Simulation summary

F on O's site in amorphous InGaZnO4, at an O site originally bonded to Ga at 1.90 Å, Zn at 2.13 Å, In at 2.18 Å, In at 2.25 Å, Fermi level at the conduction band minimum, against ½F2 and ½O2 by r2SCAN (remark: a learned potential made the glass; not checked against measurements; one site in one model; in a larger cell the conduction band may take its electrons) → defect formation energy, q = -1 0.51 eV
otherwise bare Si(001)-(2×1), reaction CH3* → CH2* + H* (decomposition of an adsorbed fragment; the group's H moves to a surface Si atom that is two bonds from its site, and its C atom bonds to a surface Si atom that is bonded to its site) at the two atoms of one dimer (Si-CH3 and Si-H), 2.36 nm² supercell by HSE06-D3(BJ)//r2SCAN+rVV10 (remark: r2SCAN+rVV10 missed its lab check on barriers; a bare dimer is flat rather than buckled in some state; a state with two lone dangling bonds may have a lower, spin-polarized form) → E_act 2.21 eV, reverse barrier height Eb,rev 1.78 eV